Simulation summary

lanthanum-doped wurtzite AlN (8.33% of cation sites), (0001) film, ε_xx = ε_yy = -2%, single SQS cell (Al44La4N48) by r²SCAN+rVV10 (remark: this method missed its lab check) → electromechanical coupling coefficient k_t² 3.5 %